polar Pca2₁ ZrO<sub>2</sub> containing Nd on 6.25% of cation sites together with compensating O-site vacancies on 1.56% of O sites, (001) film, -2% epitaxial strain, one Zr<sub>30</sub>Nd<sub>2</sub>O<sub>63</sub> SQS supercell / r2SCAN+rVV10 / effective coordination number of Nd 6.5 / mean bond length of Nd 2.340 Å / effective coordination number of Zr 6.7 / mean bond length of Zr 2.129 Å / effective coordination number of O 3.3 / mean bond length of O 2.133 Å